DFT results

Q: What does DFT-PBEsol give for the (110) surface of CoNiCdGe (P4mm) (4.0 Å film)?
A: The vacuum work function is 4.55 eV.